LiAsTeO₆ [P321, No. 150] by r2SCAN+rVV10 → shear modulus 83 GPa, E 207 GPa